| formula | symmetry | system | method | remark | γ$_{surf}$ [J/m^2] |
|---|---|---|---|---|---|
| Sr$_2$YTaO$_6$ | I4/m | (110) facet | r2SCAN | - | 1.14 |
| SrGe(BO$_3$)$_2$ | R$\bar{3}$ | (10$\bar{1}$4) facet | r2SCAN | - | 0.71 |
| Mn$_2$Co$_{21}$B$_6$ | Fm$\bar{3}$m | (110) facet | r2SCAN | - | 2.55 |
| Mg$_2$ZrCu | I4/mmm | (100) facet | r2SCAN | - | 1.40 |
| Ta3S4 | P63/m | (10-10) surface | r2SCAN+rVV10 | - | 0.99 |
| AgZnGaTe3 | C2221 | (100) surface | r2SCAN | - | 0.35 |
| Sr$_3$TiNb$_4$O$_{15}$ | Pc | (010) facet | r2SCAN | may be polar | 1.34 |
| SrCaTi$_2$O$_6$ | Cmcm | (001) facet | r2SCAN | - | 1.21 |
| Ba$_2$PaO$_4$ | Pbam | (210) facet | r2SCAN | - | 0.67 |
| Ta$_4$CN | C2/m | (111) facet | r2SCAN | - | 2.30 |
| AlSb | - | (100) facet | r2SCAN | - | 0.88 |
| ErB2C2(101) surface | P4/mbm | - | r2SCAN | - | 1.97 |